Relaxed structures from a DFT study of Cu substituting for Ir at the coincidence interface of IrAl(110) with Ta-terminated WC-type TaN(0001)

They can include metastable forms and reference structures, such as a clean host or a free molecule. Learned potentials proposed many of the starting structures, and made any amorphous part.

A periodic cell (Al54CuIr53N48Ta64), relaxed in r2SCAN with the first 50 atoms held:
220
Lattice="8.9807 4.2335 0 -8.9807 8.4671 0 -0.5475 1.3397 24.128" pbc="T T T"
Ir -3.8 4.729 0.184
Ir -0.781 4.679 0.174
Ir 2.305 4.663 0.249
Al 0.721 6.828 0.224
Al 3.76 6.801 0.234
Al -5.242 6.853 0.241
Al -2.272 6.851 0.223
Ir -0.743 9.007 0.238
Ir 2.211 8.989 0.209
Al -2.178 2.548 0.258
Al 0.869 2.566 0.292
Al 3.873 2.607 0.28
Ir 5.349 4.683 0.311
Ir 8.356 4.711 0.299
Ir -6.637 8.971 0.268
Ir -3.69 8.994 0.253
Al -2.155 11.092 0.263
Al 0.787 11.089 0.253
N 6.431 4.882 20.532
N 3.621 5.139 20.525
N 0.834 5.423 20.512
N -1.95 5.707 20.502
N -4.744 5.977 20.511
N 5.324 7.54 20.527
N 2.542 7.819 20.501
N -0.244 8.087 20.492
N -3.048 8.346 20.498
N -5.87 8.606 20.514
N 1.433 10.465 20.53
N -1.383 10.711 20.544
N 0.279 13.097 20.529
N 1.943 2.751 20.558
N -0.867 3.027 20.556
N -4.211 10.957 20.553
Ta -1.684 7.385 21.946
Ta 0.398 1.987 22.042
Ta 4.907 4.146 22.007
Ta 2.093 4.402 21.99
Ta -0.686 4.708 21.983
Ta -3.432 4.993 21.979
Ta 6.559 6.486 22.028
Ta 3.816 6.78 21.996
Ta 1.089 7.094 21.966
Ta -4.498 7.653 21.966
Ta -7.346 7.911 21.991
Ta 2.78 9.493 21.986
Ta -0.026 9.739 22.005
Ta -2.857 9.975 22.02
Ta -5.717 10.211 22.03
Ta -1.227 12.38 22.002
Al -2.225 4.705 2.304
Al 0.779 4.708 2.309
Al 3.763 8.944 2.325
Ir -0.694 2.59 2.407
Ir 2.312 2.586 2.436
Al 3.793 4.713 2.356
Al 6.801 4.716 2.396
Ir -6.691 6.847 2.425
Ir -3.71 6.841 2.394
Ir -0.725 6.829 2.37
Ir 2.27 6.828 2.37
Ir 5.277 6.831 2.386
Al -8.165 8.951 2.412
Al -5.177 8.955 2.402
Al -2.198 8.955 2.38
Al 0.78 8.951 2.352
Ir -3.676 11.06 2.458
Ir -0.692 11.075 2.453
Al -2.197 2.608 4.492
Al 0.8 2.607 4.513
Al 3.796 2.605 4.533
Ir -3.697 4.723 4.481
Ir -0.703 4.72 4.476
Ir 2.292 4.72 4.493
Ir 5.287 4.726 4.517
Ir 8.282 4.726 4.541
Al -5.193 6.839 4.516
Al -2.205 6.835 4.493
Al 0.791 6.835 4.475
Al 3.787 6.839 4.476
Ir -6.684 8.956 4.546
Ir -3.693 8.95 4.537
Ir -0.701 8.95 4.513
Ir 2.291 8.955 4.492
Al -2.194 11.072 4.538
Al 0.797 11.073 4.534
Ir -0.698 2.612 6.62
Ir 2.293 2.609 6.641
Al -2.189 4.733 6.596
Al 0.803 4.731 6.597
Al 3.79 4.73 6.618
Al 6.777 4.729 6.641
Ir -6.69 6.845 6.639
Ir -3.693 6.847 6.622
Ir -0.692 6.847 6.59
Ir 2.306 6.848 6.585
Ir 5.295 6.849 6.601
Al -2.202 8.959 6.641
Al 0.804 8.964 6.615
Al 3.807 8.968 6.601
Ir -3.699 11.08 6.65
Ir -0.71 11.077 6.65
Al -8.192 8.959 6.657
Al -5.194 8.957 6.663
Ir -3.661 4.772 8.703
Ir -0.673 4.753 8.678
Ir 2.305 4.753 8.705
Ir 5.276 4.75 8.733
Al 0.843 6.859 8.713
Al 3.826 6.873 8.734
Ir -0.687 8.959 8.712
Ir 2.325 8.965 8.685
Al -2.191 2.639 8.758
Al 0.786 2.622 8.784
Al 3.768 2.604 8.809
Ir 8.25 4.736 8.757
Al -5.19 6.858 8.82
Al -2.165 6.855 8.758
Ir -3.696 8.937 8.768
Ir -6.717 8.961 8.761
Al -2.233 11.071 8.822
Al 0.757 11.081 8.803
Ir -0.561 6.885 10.828
Al 0.893 8.945 10.808
Al 3.886 9.065 10.844
Ir -0.73 2.704 10.896
Ir 2.225 2.673 10.922
Al -2.113 4.814 10.86
Al 0.82 4.782 10.87
Al 3.765 4.78 10.883
Al 6.704 4.781 10.902
Ir -6.777 6.828 10.872
Cu -3.553 6.819 10.864
Ir 2.395 6.909 10.865
Ir 5.316 6.958 10.883
Al -5.22 8.924 10.884
Al -2.163 8.903 10.861
Al -8.274 8.982 10.902
Ir -3.799 11.113 10.943
Ir -0.817 11.052 10.95
Ta -0.664 4.701 13.246
Ta -3.523 4.917 13.248
Ta 6.685 6.527 13.237
Ta 3.829 6.76 13.225
Ta 0.974 7.004 13.209
Ta -1.861 7.263 13.199
Ta -4.622 7.552 13.246
Ta 2.662 9.418 13.249
Ta -0.131 9.715 13.242
Ta 0.529 2.063 13.251
Ta 5.04 4.197 13.291
Ta 2.201 4.459 13.265
Ta -7.345 7.891 13.279
Ta -2.886 9.988 13.255
Ta -5.649 10.272 13.259
Ta -1.134 12.402 13.297
N 1.993 2.784 14.723
N -0.824 3.03 14.712
N 3.671 5.153 14.745
N 0.839 5.41 14.723
N -1.989 5.663 14.715
N -4.804 5.916 14.722
N 5.33 7.508 14.705
N 2.505 7.767 14.693
N -0.306 8.041 14.682
N -3.1 8.317 14.704
N -5.882 8.598 14.742
N 1.389 10.441 14.718
N -1.393 10.72 14.728
N -4.186 10.992 14.731
N 6.488 4.897 14.756
N -8.672 8.875 14.759
Ta 1.024 7.081 16.147
Ta -1.782 7.345 16.144
Ta 0.481 2.065 16.178
Ta 4.972 4.178 16.185
Ta 2.159 4.441 16.169
Ta -0.655 4.701 16.156
Ta -3.465 4.961 16.155
Ta 6.651 6.557 16.171
Ta 3.838 6.816 16.16
Ta -4.581 7.612 16.161
Ta -7.382 7.882 16.18
Ta 2.707 9.459 16.156
Ta -0.093 9.728 16.159
Ta -2.893 9.997 16.168
Ta -5.694 10.266 16.177
Ta -1.202 12.382 16.189
N 1.968 2.771 17.635
N -0.842 3.034 17.63
N 6.459 4.888 17.641
N 3.649 5.149 17.632
N 0.84 5.413 17.616
N -1.965 5.678 17.609
N -4.769 5.944 17.611
N 5.332 7.53 17.622
N 2.526 7.796 17.61
N -0.277 8.063 17.603
N -3.082 8.328 17.61
N -5.886 8.594 17.626
N -8.694 8.86 17.639
N 1.407 10.445 17.619
N -1.398 10.709 17.627
N -4.204 10.973 17.634
Ta 0.465 2.06 19.097
Ta 4.955 4.173 19.096
Ta 2.147 4.437 19.085
Ta -0.655 4.705 19.075
Ta -3.455 4.974 19.07
Ta 6.638 6.558 19.09
Ta 3.836 6.824 19.076
Ta 1.037 7.093 19.06
Ta -1.762 7.36 19.055
Ta -4.568 7.625 19.069
Ta -7.38 7.888 19.087
Ta 2.725 9.477 19.071
Ta -0.079 9.742 19.076
Ta -2.888 10.003 19.085
Ta -5.701 10.264 19.093
Ta -1.213 12.381 19.097

A periodic cell (Al54CuIr53N48Ta64), relaxed in r2SCAN with the first 50 atoms held:
220
Lattice="8.9807 4.2335 0 -8.9807 8.4671 0 -0.5475 1.3397 24.128" pbc="T T T"
Ir -3.8 4.729 0.184
Ir -0.781 4.679 0.174
Ir 2.305 4.663 0.249
Al 0.721 6.828 0.224
Al 3.76 6.801 0.234
Al -5.242 6.853 0.241
Al -2.272 6.851 0.223
Ir -0.743 9.007 0.238
Ir 2.211 8.989 0.209
Al -2.178 2.548 0.258
Al 0.869 2.566 0.292
Al 3.873 2.607 0.28
Ir 5.349 4.683 0.311
Ir 8.356 4.711 0.299
Ir -6.637 8.971 0.268
Ir -3.69 8.994 0.253
Al -2.155 11.092 0.263
Al 0.787 11.089 0.253
N 6.431 4.882 20.532
N 3.621 5.139 20.525
N 0.834 5.423 20.512
N -1.95 5.707 20.502
N -4.744 5.977 20.511
N 5.324 7.54 20.527
N 2.542 7.819 20.501
N -0.244 8.087 20.492
N -3.048 8.346 20.498
N -5.87 8.606 20.514
N 1.433 10.465 20.53
N -1.383 10.711 20.544
N 0.279 13.097 20.529
N 1.943 2.751 20.558
N -0.867 3.027 20.556
N -4.211 10.957 20.553
Ta -1.684 7.385 21.946
Ta 0.398 1.987 22.042
Ta 4.907 4.146 22.007
Ta 2.093 4.402 21.99
Ta -0.686 4.708 21.983
Ta -3.432 4.993 21.979
Ta 6.559 6.486 22.028
Ta 3.816 6.78 21.996
Ta 1.089 7.094 21.966
Ta -4.498 7.653 21.966
Ta -7.346 7.911 21.991
Ta 2.78 9.493 21.986
Ta -0.026 9.739 22.005
Ta -2.857 9.975 22.02
Ta -5.717 10.211 22.03
Ta -1.227 12.38 22.002
Al -2.234 4.691 2.304
Al 0.772 4.695 2.309
Al 3.754 8.928 2.326
Ir -0.702 2.579 2.405
Ir 2.304 2.571 2.435
Al 3.785 4.699 2.357
Al 6.793 4.701 2.396
Ir -6.7 6.831 2.425
Ir -3.719 6.826 2.394
Ir -0.734 6.814 2.37
Ir 2.261 6.815 2.371
Ir 5.267 6.815 2.387
Al -8.173 8.937 2.41
Al -5.184 8.94 2.402
Al -2.206 8.939 2.38
Al 0.771 8.935 2.352
Ir -3.684 11.045 2.457
Ir -0.701 11.057 2.451
Al -2.213 2.582 4.489
Al 0.785 2.582 4.51
Al 3.781 2.579 4.532
Ir -3.715 4.697 4.479
Ir -0.72 4.697 4.477
Ir 2.274 4.695 4.491
Ir 5.271 4.697 4.518
Ir 8.266 4.701 4.532
Al -5.21 6.811 4.515
Al -2.22 6.809 4.495
Al 0.771 6.809 4.48
Al 3.768 6.812 4.479
Ir -6.701 8.928 4.544
Ir -3.708 8.924 4.535
Ir -0.719 8.923 4.516
Ir 2.272 8.928 4.494
Al -2.209 11.044 4.539
Al 0.778 11.046 4.53
Ir -0.719 2.574 6.614
Ir 2.269 2.575 6.636
Al -2.208 4.696 6.592
Al 0.775 4.696 6.601
Al 3.768 4.694 6.615
Al 6.758 4.691 6.636
Ir -6.72 6.805 6.638
Ir -3.719 6.809 6.618
Ir -0.722 6.812 6.604
Ir 2.274 6.81 6.588
Ir 5.273 6.808 6.593
Al -2.223 8.923 6.648
Al 0.77 8.925 6.623
Al 3.773 8.926 6.599
Ir -0.729 11.043 6.647
Al -8.215 8.923 6.651
Al -5.221 8.921 6.654
Ir -3.72 11.04 6.651
Al -2.207 2.59 8.749
Ir -3.696 4.686 8.667
Ir -0.709 4.722 8.696
Ir 2.277 4.71 8.699
Ir 5.257 4.701 8.727
Al 3.796 6.814 8.724
Ir -3.748 8.915 8.747
Ir -0.727 8.894 8.743
Ir 2.279 8.906 8.694
Al 0.758 2.586 8.776
Al 3.74 2.568 8.802
Ir 8.231 4.691 8.75
Al -5.25 6.8 8.777
Al -2.213 6.81 8.782
Al 0.787 6.808 8.75
Ir -6.75 8.919 8.759
Al -2.252 11.021 8.822
Al 0.735 11.023 8.822
Al -2.167 4.776 10.848
Ir -3.767 6.78 10.819
Cu -0.626 6.764 10.845
Al 0.809 8.841 10.841
Al 3.85 8.918 10.809
Ir 2.196 2.631 10.916
Ir -0.744 2.671 10.893
Al 3.745 4.72 10.875
Al 6.701 4.722 10.895
Al 0.795 4.757 10.867
Ir 2.371 6.841 10.854
Ir 5.314 6.867 10.877
Al -2.219 8.84 10.864
Al -8.306 8.939 10.899
Al -5.29 8.9 10.889
Ir 2.19 10.972 10.913
Ir -3.818 11.06 10.94
Ir -0.836 11.015 10.96
Ta 0.541 2.069 13.248
Ta -3.491 4.948 13.234
Ta 6.684 6.532 13.235
Ta 3.831 6.774 13.218
Ta 0.961 7.024 13.189
Ta -1.831 7.296 13.22
Ta 2.67 9.437 13.242
Ta 5.049 4.218 13.281
Ta 2.192 4.477 13.253
Ta -0.671 4.69 13.259
Ta -4.569 7.617 13.254
Ta -7.309 7.915 13.282
Ta -0.1 9.736 13.258
Ta -2.847 10.022 13.264
Ta -5.632 10.299 13.262
Ta -1.113 12.42 13.303
N 2 2.795 14.721
N -0.82 3.038 14.714
N 3.672 5.167 14.734
N 0.84 5.422 14.719
N -1.984 5.672 14.717
N -4.785 5.943 14.708
N 5.334 7.521 14.697
N 2.512 7.786 14.684
N -0.292 8.061 14.689
N -3.078 8.341 14.724
N 1.412 10.461 14.723
N -1.377 10.741 14.737
N -4.17 11.01 14.732
N 6.499 4.909 14.756
N -5.864 8.626 14.752
N -8.656 8.887 14.76
Ta 1.032 7.092 16.144
Ta 0.488 2.076 16.178
Ta 4.979 4.192 16.181
Ta 2.164 4.453 16.163
Ta -0.648 4.712 16.159
Ta -3.459 4.972 16.15
Ta 6.656 6.568 16.17
Ta 3.843 6.829 16.154
Ta -1.77 7.357 16.15
Ta -4.571 7.626 16.166
Ta -7.37 7.896 16.182
Ta 2.719 9.472 16.154
Ta -0.08 9.742 16.164
Ta -2.881 10.012 16.174
Ta -5.685 10.281 16.179
Ta -1.192 12.395 16.191
N 1.973 2.78 17.635
N -0.838 3.041 17.631
N 6.463 4.896 17.64
N 3.653 5.157 17.628
N 0.846 5.421 17.615
N -1.96 5.686 17.61
N -4.763 5.953 17.611
N 5.335 7.538 17.618
N 2.532 7.804 17.607
N -0.27 8.071 17.605
N -3.073 8.338 17.614
N -5.879 8.604 17.628
N -8.686 8.868 17.641
N 1.415 10.454 17.62
N -1.389 10.719 17.631
N -4.197 10.984 17.636
Ta 0.468 2.065 19.097
Ta 4.958 4.178 19.095
Ta 2.15 4.442 19.083
Ta -0.652 4.709 19.075
Ta -3.452 4.978 19.069
Ta 6.641 6.562 19.09
Ta 3.839 6.828 19.074
Ta 1.041 7.097 19.06
Ta -1.758 7.364 19.057
Ta -4.564 7.629 19.07
Ta -7.376 7.893 19.088
Ta 2.729 9.481 19.07
Ta -0.074 9.747 19.078
Ta -2.884 10.008 19.087
Ta -5.698 10.269 19.094
Ta -1.21 12.386 19.098

A periodic cell (Al54CuIr53N48Ta64), relaxed in r2SCAN with the first 50 atoms held:
220
Lattice="8.9807 4.2335 0 -8.9807 8.4671 0 -0.5475 1.3397 24.128" pbc="T T T"
Ir -3.8 4.729 0.184
Ir -0.781 4.679 0.174
Ir 2.305 4.663 0.249
Al 0.721 6.828 0.224
Al 3.76 6.801 0.234
Al -5.242 6.853 0.241
Al -2.272 6.851 0.223
Ir -0.743 9.007 0.238
Ir 2.211 8.989 0.209
Al -2.178 2.548 0.258
Al 0.869 2.566 0.292
Al 3.873 2.607 0.28
Ir 5.349 4.683 0.311
Ir 8.356 4.711 0.299
Ir -6.637 8.971 0.268
Ir -3.69 8.994 0.253
Al -2.155 11.092 0.263
Al 0.787 11.089 0.253
N 6.431 4.882 20.532
N 3.621 5.139 20.525
N 0.834 5.423 20.512
N -1.95 5.707 20.502
N -4.744 5.977 20.511
N 5.324 7.54 20.527
N 2.542 7.819 20.501
N -0.244 8.087 20.492
N -3.048 8.346 20.498
N -5.87 8.606 20.514
N 1.433 10.465 20.53
N -1.383 10.711 20.544
N 0.279 13.097 20.529
N 1.943 2.751 20.558
N -0.867 3.027 20.556
N -4.211 10.957 20.553
Ta -1.684 7.385 21.946
Ta 0.398 1.987 22.042
Ta 4.907 4.146 22.007
Ta 2.093 4.402 21.99
Ta -0.686 4.708 21.983
Ta -3.432 4.993 21.979
Ta 6.559 6.486 22.028
Ta 3.816 6.78 21.996
Ta 1.089 7.094 21.966
Ta -4.498 7.653 21.966
Ta -7.346 7.911 21.991
Ta 2.78 9.493 21.986
Ta -0.026 9.739 22.005
Ta -2.857 9.975 22.02
Ta -5.717 10.211 22.03
Ta -1.227 12.38 22.002
Al -2.227 4.689 2.306
Al 0.777 4.693 2.313
Al 0.775 8.935 2.349
Al 3.759 8.928 2.323
Ir -0.699 2.575 2.406
Ir 2.308 2.571 2.434
Al 3.788 4.698 2.361
Al 6.795 4.7 2.4
Ir -6.696 6.831 2.408
Ir -3.712 6.824 2.391
Ir -0.728 6.813 2.368
Ir 2.267 6.812 2.368
Ir 5.272 6.814 2.387
Al -8.17 8.935 2.409
Al -5.18 8.938 2.399
Al -2.201 8.939 2.378
Ir -0.698 11.059 2.45
Ir -3.681 11.045 2.456
Al -2.207 2.578 4.494
Al 0.796 2.577 4.511
Al 3.787 2.575 4.531
Ir -3.706 4.694 4.477
Ir -0.71 4.692 4.478
Ir 2.282 4.692 4.495
Ir 5.276 4.695 4.522
Ir 8.275 4.697 4.537
Al -5.203 6.809 4.504
Al -2.209 6.805 4.488
Al 0.785 6.808 4.474
Al 3.773 6.811 4.478
Ir -6.691 8.914 4.528
Ir -3.698 8.923 4.531
Ir -0.709 8.922 4.511
Ir 2.281 8.938 4.478
Al -2.201 11.045 4.539
Al 0.789 11.044 4.525
Ir -0.708 2.571 6.612
Ir 2.282 2.572 6.633
Al -2.207 4.687 6.593
Al 0.802 4.689 6.619
Al 3.759 4.688 6.643
Al 6.772 4.69 6.643
Ir -6.7 6.804 6.636
Ir -3.705 6.806 6.607
Ir -0.706 6.807 6.59
Ir 2.285 6.801 6.586
Ir 5.276 6.801 6.595
Al -8.193 8.92 6.649
Al -5.206 8.922 6.646
Al -2.208 8.923 6.636
Al 0.791 8.921 6.614
Al 3.78 8.92 6.594
Ir -3.708 11.043 6.646
Ir -0.713 11.038 6.647
Al -2.206 2.579 8.745
Ir -3.71 4.676 8.67
Ir -0.703 4.696 8.668
Cu 2.275 4.67 8.713
Ir 5.266 4.701 8.724
Al -2.193 6.798 8.728
Al 0.825 6.779 8.719
Al 3.772 6.783 8.726
Ir -3.714 8.921 8.735
Ir -0.706 8.911 8.718
Ir 2.29 8.904 8.692
Al 0.779 2.587 8.766
Al 3.749 2.585 8.792
Ir 8.27 4.687 8.75
Al -5.201 6.8 8.771
Ir -6.708 8.923 8.754
Al -2.232 11.033 8.815
Al 0.773 11.03 8.815
Al -2.16 4.718 10.849
Al 0.798 4.725 10.85
Ir -3.639 6.781 10.816
Ir -0.631 6.803 10.82
Al 0.848 8.902 10.825
Al 3.867 8.94 10.839
Ir -0.741 2.639 10.884
Ir 2.206 2.598 10.92
Al 3.717 4.721 10.855
Al 6.707 4.72 10.883
Ir -6.692 6.764 10.885
Ir 5.284 6.849 10.873
Ir 2.343 6.864 10.868
Al -8.27 8.927 10.888
Al -5.228 8.902 10.882
Al -2.192 8.884 10.857
Ir -0.8 11.019 10.949
Ir -3.814 11.07 10.935
Ta 0.533 2.069 13.248
Ta -0.666 4.702 13.245
Ta -3.512 4.939 13.244
Ta 6.68 6.539 13.23
Ta 3.817 6.773 13.222
Ta 0.958 7.018 13.209
Ta -1.851 7.287 13.218
Ta 5.041 4.223 13.273
Ta 2.19 4.465 13.255
Ta -4.585 7.586 13.254
Ta -7.315 7.909 13.28
Ta 2.661 9.441 13.262
Ta -0.111 9.75 13.262
Ta -2.859 10.029 13.265
Ta -5.629 10.295 13.267
Ta -1.118 12.425 13.299
N 1.995 2.793 14.722
N -0.825 3.039 14.71
N 3.668 5.168 14.735
N 0.837 5.423 14.721
N -1.986 5.676 14.714
N -4.792 5.94 14.723
N 5.329 7.519 14.702
N 2.506 7.783 14.69
N -0.3 8.061 14.693
N -3.087 8.343 14.72
N -5.869 8.622 14.749
N 1.403 10.461 14.734
N -1.381 10.744 14.742
N -4.177 11.009 14.734
N 6.492 4.912 14.75
N -8.66 8.889 14.758
Ta 1.028 7.092 16.148
Ta 0.484 2.076 16.177
Ta 4.975 4.192 16.179
Ta 2.161 4.452 16.165
Ta -0.653 4.711 16.156
Ta -3.462 4.972 16.154
Ta 6.653 6.568 16.168
Ta 3.839 6.828 16.158
Ta -1.776 7.358 16.151
Ta -4.576 7.626 16.167
Ta -7.375 7.896 16.183
Ta 2.714 9.472 16.162
Ta -0.086 9.742 16.168
Ta -2.886 10.012 16.174
Ta -5.689 10.28 16.179
Ta -1.197 12.396 16.19
N 1.97 2.779 17.636
N -0.84 3.041 17.63
N 6.461 4.896 17.64
N 3.651 5.157 17.629
N 0.842 5.42 17.616
N -1.962 5.686 17.61
N -4.765 5.953 17.614
N 5.334 7.537 17.62
N 2.529 7.803 17.611
N -0.273 8.072 17.607
N -3.077 8.338 17.614
N -5.882 8.604 17.629
N -8.69 8.869 17.641
N 1.412 10.455 17.624
N -1.393 10.72 17.632
N -4.2 10.984 17.636
Ta 0.466 2.065 19.097
Ta 4.957 4.178 19.095
Ta 2.149 4.441 19.084
Ta -0.653 4.709 19.074
Ta -3.453 4.978 19.07
Ta 6.64 6.562 19.089
Ta 3.838 6.828 19.075
Ta 1.04 7.096 19.061
Ta -1.76 7.364 19.057
Ta -4.566 7.629 19.071
Ta -7.378 7.893 19.089
Ta 2.727 9.481 19.073
Ta -0.076 9.747 19.079
Ta -2.886 10.008 19.087
Ta -5.7 10.269 19.094
Ta -1.212 12.386 19.098

A periodic cell (Al54CuIr53N48Ta64), relaxed in r2SCAN with the first 50 atoms held:
220
Lattice="8.9807 4.2335 0 -8.9807 8.4671 0 -0.5475 1.3397 24.128" pbc="T T T"
Ir -3.8 4.729 0.184
Ir -0.781 4.679 0.174
Ir 2.305 4.663 0.249
Al 0.721 6.828 0.224
Al 3.76 6.801 0.234
Al -5.242 6.853 0.241
Al -2.272 6.851 0.223
Ir -0.743 9.007 0.238
Ir 2.211 8.989 0.209
Al -2.178 2.548 0.258
Al 0.869 2.566 0.292
Al 3.873 2.607 0.28
Ir 5.349 4.683 0.311
Ir 8.356 4.711 0.299
Ir -6.637 8.971 0.268
Ir -3.69 8.994 0.253
Al -2.155 11.092 0.263
Al 0.787 11.089 0.253
N 6.431 4.882 20.532
N 3.621 5.139 20.525
N 0.834 5.423 20.512
N -1.95 5.707 20.502
N -4.744 5.977 20.511
N 5.324 7.54 20.527
N 2.542 7.819 20.501
N -0.244 8.087 20.492
N -3.048 8.346 20.498
N -5.87 8.606 20.514
N 1.433 10.465 20.53
N -1.383 10.711 20.544
N 0.279 13.097 20.529
N 1.943 2.751 20.558
N -0.867 3.027 20.556
N -4.211 10.957 20.553
Ta -1.684 7.385 21.946
Ta 0.398 1.987 22.042
Ta 4.907 4.146 22.007
Ta 2.093 4.402 21.99
Ta -0.686 4.708 21.983
Ta -3.432 4.993 21.979
Ta 6.559 6.486 22.028
Ta 3.816 6.78 21.996
Ta 1.089 7.094 21.966
Ta -4.498 7.653 21.966
Ta -7.346 7.911 21.991
Ta 2.78 9.493 21.986
Ta -0.026 9.739 22.005
Ta -2.857 9.975 22.02
Ta -5.717 10.211 22.03
Ta -1.227 12.38 22.002
Al -2.227 4.698 2.307
Al 0.777 4.701 2.311
Al 3.762 8.935 2.329
Ir -0.696 2.584 2.406
Ir 2.309 2.579 2.434
Al 3.791 4.706 2.356
Al 6.801 4.708 2.396
Ir -6.692 6.839 2.423
Ir -3.711 6.832 2.392
Ir -0.726 6.822 2.369
Ir 2.269 6.821 2.369
Ir 5.275 6.823 2.387
Al -8.166 8.944 2.411
Al -5.179 8.948 2.399
Al -2.198 8.948 2.377
Al 0.781 8.943 2.353
Ir -3.676 11.054 2.445
Ir -0.692 11.067 2.45
Al -2.203 2.593 4.493
Al 0.796 2.595 4.511
Al 3.795 2.593 4.526
Ir -3.7 4.709 4.484
Ir -0.708 4.708 4.478
Ir 2.289 4.709 4.491
Ir 5.285 4.703 4.51
Ir 8.281 4.713 4.538
Al -5.195 6.826 4.511
Al -2.209 6.823 4.487
Al 0.789 6.822 4.475
Al 3.787 6.824 4.479
Ir -6.688 8.942 4.542
Ir -3.695 8.948 4.521
Ir -0.703 8.937 4.51
Ir 2.29 8.942 4.494
Al -2.195 11.059 4.535
Al 0.795 11.058 4.531
Ir -0.702 2.592 6.617
Ir 2.289 2.594 6.633
Al -2.201 4.713 6.61
Al 0.802 4.714 6.6
Al 3.791 4.715 6.615
Al 6.775 4.711 6.639
Ir -6.693 6.824 6.635
Ir -3.697 6.822 6.612
Ir -0.701 6.829 6.587
Ir 2.299 6.83 6.585
Ir 5.291 6.836 6.605
Al -5.198 8.939 6.647
Al -2.209 8.943 6.632
Al 0.792 8.944 6.619
Al 3.808 8.946 6.622
Ir -3.702 11.062 6.647
Ir -0.709 11.059 6.647
Al -8.194 8.94 6.653
Cu -3.652 4.732 8.671
Ir -0.681 4.721 8.669
Ir 2.316 4.732 8.703
Ir 5.283 4.731 8.731
Al -2.182 6.816 8.722
Al 0.818 6.832 8.714
Al 3.822 6.864 8.726
Ir -3.718 8.937 8.737
Ir -0.72 8.938 8.714
Ir 2.305 8.931 8.684
Al -2.201 2.626 8.751
Al 0.785 2.603 8.773
Al 3.764 2.591 8.795
Ir 8.258 4.71 8.754
Al -5.182 6.806 8.766
Ir -6.713 8.94 8.752
Al 0.776 11.05 8.813
Al -2.232 11.053 8.815
Al -2.155 4.741 10.845
Ir -3.624 6.82 10.818
Ir -0.625 6.833 10.823
Al -2.173 8.909 10.848
Al 0.869 8.919 10.809
Al 3.898 8.961 10.805
Ir 2.212 2.645 10.916
Ir -0.742 2.663 10.888
Al 0.797 4.749 10.863
Al 3.744 4.737 10.882
Al 6.718 4.73 10.893
Ir -6.67 6.78 10.875
Ir 2.356 6.869 10.858
Ir 5.295 6.855 10.884
Al -5.232 8.927 10.878
Al -8.257 8.95 10.89
Ir -0.78 11.031 10.947
Ir -3.801 11.081 10.931
Ta 0.532 2.059 13.246
Ta -0.667 4.7 13.246
Ta -3.513 4.929 13.24
Ta 6.684 6.534 13.235
Ta 3.821 6.767 13.223
Ta 0.961 7.007 13.206
Ta -1.854 7.273 13.223
Ta 2.657 9.421 13.245
Ta 5.041 4.208 13.287
Ta 2.192 4.463 13.263
Ta -4.61 7.57 13.257
Ta -7.332 7.886 13.279
Ta -0.124 9.729 13.253
Ta -2.877 10.01 13.259
Ta -5.645 10.283 13.261
Ta -1.124 12.41 13.302
N 1.992 2.787 14.723
N -0.826 3.031 14.71
N 3.669 5.16 14.738
N 0.835 5.416 14.723
N -1.99 5.669 14.715
N -4.799 5.927 14.716
N 5.329 7.512 14.703
N 2.503 7.772 14.69
N -0.306 8.049 14.69
N -3.097 8.328 14.716
N -5.878 8.608 14.746
N 1.396 10.444 14.726
N -1.388 10.73 14.736
N -4.183 10.998 14.734
N 6.491 4.904 14.753
N -8.666 8.879 14.758
Ta 1.025 7.085 16.148
Ta 0.481 2.069 16.177
Ta 4.973 4.184 16.183
Ta 2.159 4.445 16.168
Ta -0.655 4.705 16.156
Ta -3.465 4.964 16.153
Ta 6.651 6.562 16.17
Ta 3.838 6.821 16.159
Ta -1.78 7.35 16.151
Ta -4.58 7.617 16.165
Ta -7.38 7.887 16.181
Ta 2.71 9.463 16.157
Ta -0.09 9.733 16.165
Ta -2.891 10.003 16.172
Ta -5.693 10.272 16.178
Ta -1.2 12.388 16.19
N 1.968 2.774 17.635
N -0.841 3.037 17.63
N 6.459 4.891 17.641
N 3.649 5.152 17.631
N 0.841 5.416 17.616
N -1.964 5.68 17.609
N -4.768 5.947 17.612
N 5.332 7.533 17.621
N 2.527 7.799 17.61
N -0.276 8.066 17.606
N -3.081 8.332 17.613
N -5.885 8.598 17.628
N -8.692 8.863 17.64
N 1.409 10.449 17.621
N -1.396 10.714 17.63
N -4.203 10.977 17.635
Ta 0.465 2.062 19.097
Ta 4.955 4.175 19.096
Ta 2.148 4.439 19.085
Ta -0.654 4.706 19.075
Ta -3.455 4.975 19.07
Ta 6.639 6.56 19.09
Ta 3.837 6.825 19.075
Ta 1.038 7.094 19.061
Ta -1.761 7.361 19.057
Ta -4.567 7.626 19.07
Ta -7.379 7.89 19.088
Ta 2.726 9.478 19.071
Ta -0.078 9.744 19.078
Ta -2.887 10.005 19.086
Ta -5.701 10.266 19.094
Ta -1.213 12.383 19.098
